According to LDA+U, Gd3 O1 Sc1 (#221) (remark: not the ground state) has a net magnetic moment of 4.4 μB per atom.